Computed values

Formula & System & Theory & Remark & Result \\
\hline
bare copper(111) & dicarbonyl(cyclopentadienyl)cobalt adsorbed on a full inhibitor layer of butanethiol (bound by BuSH → C4H9S* + ½ H2; 6.1 per nm²), less one molecule per cell,, supercell area 1.48 nm², p_gas = 10 Pa & transition-state theory on r2SCAN+rVV10 & not checked against measurements; with estimated vibrations & log10 of the equilibrium fractional coverage by the intact molecule, ignoring reactions (250 °C) -9.2 \\
bare molybdenum(110) & reaction InCp → In* + C5H5* (InCp = (cyclopentadienyl)indium) at a full inhibitor layer of butanethiol (bound by BuSH → C4H9S* + ½ H2; 5.9 per nm²), supercell area 1.54 nm², p_gas = 10 Pa & transition-state theory on rev-vdW-DF2//r2SCAN+rVV10 & not checked against measurements; a higher saddle may lie on the way; from a constrained structure, not a true saddle; other bonds change too; the inhibitors move aside, over an unknown barrier; the top may be a constrained point on the way into the layer; with estimated vibrations & log10 of the rate constant of the reaction from the adsorbed state in s⁻¹ (250 °C) -11.2 \\
clean TiN(100) surface & RuO4 adsorbed on a full inhibitor layer of butanal (bound by butanal → C4H7O* + ½ H2; 5.6 per nm²), less one molecule per cell,, supercell area of 1.78 nm² & rev-vdW-DF2//r2SCAN+rVV10 & not checked against measurements & molecular adsorption energy (negative if bound) -2.04 eV \\
amorphous SiO2 with 4.1 OH per nm² & reaction [C2H3O2]* + Mo(MeCp)(CO)2(NO) → [C2H3O2]Mo(MeCp)(CO)(NO)* + CO (Mo(MeCp)(CO)2(NO) = dicarbonyl(methylcyclopentadienyl)(nitrosyl)molybdenum) at a full inhibitor layer of acetic acid (bound by AcOH + OH* → C2H3O2* + H2O; 3.4 per nm²), less one molecule per cell,, 1.45 nm² cell, gas at 10 Pa & transition-state theory on optB88-vdW//r2SCAN+rVV10 & not checked against measurements; from a constrained structure, not a true saddle; one patch of a glass that a learned potential made; the slab has a lower form; with estimated vibrations & Arrhenius activation energy of the reaction from the adsorbed state (250 °C) 1.51 eV; log10 of the rate constant of the reaction from the adsorbed state in s⁻¹ (250 °C) -2.0; log10 of the reverse rate constant in s⁻¹ (250 °C) 12.6; log10 of the reaction probability per collision (250 °C) -11.9 \\